When copper(II) diselenite in P21/c, No. 14 is calculated with HSE06 hybrid DFT, the theoretical bandgap is 3.93 eV.
When K2AcNpS4 in P2/m is calculated with r2SCAN+rVV10, the electron DOS effective mass is 1.3 mₑ, the 300 K effective density of conduction-band states N_C is 3.6e+19 per cm³, the energy difference from the first conduction band to the next with the same spin is 0.06 eV, the effective mass of a hole (m*_h) is 3.3 mₑ, the density of states effective mass of holes is 3.4 mₑ and the N_v at room temperature is 1.6e+20 per cm³.
We ran r2SCAN meta-GGA on Mn4FeGe3 in P-31m, No. 162 and found that its bulk modulus B_0 is 108 GPa.
We ran r2SCAN meta-GGA on Sc5Ni2Au in I4/mcm, No. 140 and found that its N(E_F) including spin-orbit coupling is 0.94 per eV per atom.